{"formula": "ordered AlP0.5As0.5(11-20)", "sg": "R3m", "case": "9.9 Å film", "xc": "GGA-PBE", "surface energy [J/m2]": 0.8}
{"formula": "ordered Hf0.8Zr0.2C(110)", "sg": "C2/m", "case": "12.3 Å film", "xc": "r²SCAN", "remark": "doubtful: it includes the strain energy of another functional's geometry", "surface energy [J/m2]": 3.8}